Calculations on nickel on the platinum site (NiPt) (13-fold site) in Mg5Pt6Al [Immm] (1-in-12 replacement) with rMS-RPBEl yield a DOS within ~0.4 eV of EF of 0.238 states/eV per atom.
Calculations on neutral antisite titanium on the silver sublattice (TiAg) in Ti2AgAl3 [P3m1] (24-atom supercell) with GGA-PBEsol yield a DOS within ~0.4 eV of EF of 0.782 states/eV per atom.
With HSE, we obtain for a neutral Au-on-Bi antisite in AuNiBi [F-43m] (24-atom cell) a DOS within ~0.4 eV of EF of 0.351 states/eV per atom.
With GGA-PBEsol, we obtain for Co2AlSi2 [P-3m1] a DOS within ~0.4 eV of EF of 0.338 states/eV per atom.
With rev-vdW-DF2, we obtain for Zr4ZnGa [I422] a DOS within ~0.4 eV of EF of 0.991 states/eV per atom.
Calculations on a neutral interstitial lithium atom (Li_i) in CoNiCr4S8 [I-4m2] (28-atom supercell) with GGA-PBEsol (remark: doubtful) yield a DOS within ~0.4 eV of EF of 0.509 states/eV per atom, a DOS spin polarization near EF of 58.92 %, a total spin moment per cell of 15.61 μB and a highest spin moment of any atom of 2.424 μB.
Calculations on Pb substituting for Bi (site 2 of 3) in Sc3Bi2Se [C2/m] (1 in 12) with GGA-PBEsol yield a DOS within ~0.4 eV of EF of 0.437 states/eV per atom.
Calculations on YRhAl4Ge2 [R-3m] with GGA-PBEsol yield a DOS within ~0.4 eV of EF of 0.274 states/eV per atom.
With GGA-PBEsol, we obtain for a neutral missing aluminum atom (VAl) (next to 5 Al, 5 Co and 4 Ru) in RuCo3CuAl3 [P4mm] (32-atom supercell) (remark: doubtful) a DOS within ~0.4 eV of EF of 0.780 states/eV per atom, a DOS spin polarization near EF of -30.77 %, a total spin moment per cell of 10.26 μB and a highest spin moment of any atom of 1.714 μB.
Calculations on antimony on the selenium site (SbSe) (next to 3 Ta) in TaMoS3Se [P3m1] (1-in-6 replacement) with HISS yield a DOS within ~0.4 eV of EF of 0.261 states/eV per atom.
Calculations on TaCo [Cmcm] with r2SCAN+rVV10 yield a DOS within ~0.4 eV of EF of 1.026 states/eV per atom.
With HISS, we obtain for titanium on the scandium site (TiSc) (next to 3 In, 3 Sb and 2 Sc) in Sc10In3Sb3 [P-62m] (1-in-20 replacement) a DOS within ~0.4 eV of EF of 0.400 states/eV per atom, a DOS spin polarization near EF of 6.76 %, a total spin moment per cell of 4.521 μB and a highest spin moment of any atom of 1.555 μB.